Simulation summary

## CF₂C(O)CHC(CF₃)O on the Al-terminated (001) surface of θ-phase CuAl₂
rev-vdW-DF2 results
Bader net charge Q_ads: -3.34 e
Δφ on adsorption at 1.83 nm² per adsorbate: 0.51 eV
top harmonic vibrational frequency of the adsorbed species: 3017 cm-1

## RuCpEt(CO)2 adsorbed on bare TiN(100), intact molecule, surface coverage 0.86 nm^-2
r2SCAN+rVV10 results
sum of the net atomic Bader charges over the adsorbate: -1.21 e
ΔΦ: 0.18 eV

## TiCl₄ on bare germanium(111), (2×2) with adatoms and rest atoms, intact molecule, surface coverage 0.60 nm^-2
r2SCAN+rVV10 results
remark: at best metastable, as a reacted form is lower in r2SCAN+rVV10
sum of the net atomic Bader charges over the adsorbate: -0.30 e
change in vacuum level on adsorption: 0.71 eV

## CH₂CHCH₂ adsorbed on NiAl(110) exposing both Al and Ni atoms
rev-vdW-DF2 results
Bader net charge Q_ads: -0.70 e
Δφ on adsorption at 0.94 nm² per adsorbate: -0.51 eV
top harmonic vibrational frequency of the adsorbed species: 3064 cm-1

## octafluorocyclobutane adsorbed on hydroxylated anatase TiO2(001), with 4.7 terminal OH per nm², intact molecule, surface coverage 0.78 nm^-2
r2SCAN+rVV10 results
remark: the real surface's reconstruction is left out
sum of the net atomic Bader charges over the adsorbate: -0.03 e
change in vacuum level on adsorption: -0.07 eV

## CH₃N(CH₂)NH₂_ads on iridium (111)
rev-vdW-DF2 results
Bader net charge Q_ads: 0.09 e
Δφ on adsorption at 1.03 nm² per adsorbate: -1.68 eV
top harmonic vibrational frequency of the adsorbed species: 3310 cm-1

## CNC(CH2)NC adsorbed on Co/Si-terminated CoSi(100)
rev-vdW-DF2 results
Bader net charge Q_ads: -0.46 e
Δφ on adsorption at 1.17 nm² per adsorbate: -0.38 eV
top harmonic vibrational frequency of the adsorbed species: 3202 cm-1

## ZrCp(NMe2)3 adsorbed on bare monoclinic ZrO2(-111), intact molecule, surface coverage 0.75 nm^-2
r2SCAN+rVV10 results
sum of the net atomic Bader charges over the adsorbate: 0.08 e
change in vacuum level on adsorption: -1.04 eV